Simulation summary

We ran HSE06 hybrid DFT on PdTl2Cl6 [Fm-3m] and found that its formation energy per atom is -0.80 eV per atom.

When Cu2S [Cmcm] is calculated with DFT (PBEsol), the lowest zone-centre optic mode frequency (negative when imaginary) is 55.96 cm-1.